{"formula": "Zn2Ba3As4", "sg": "C2/m", "xc": "r2SCAN+rVV10", "DOS at EF [per eV per atom]": 0.089}